HfPt3Se6Te2 (P3m1), point defect Bi_Se (site 2 of 6), 1 out of 18 / rev-vdW-DF2 (remark: doubtful: it includes the strain energy of another functional's geometry) / substitutional energy 0.64 eV
orthorhombic SrCuO2, point defect Re_Cu, 1 out of 8 / r2SCAN (remark: doubtful: the cells may be in different spin or electronic states, so their differences needn't come from the stated change) / substitutional energy 0.31 eV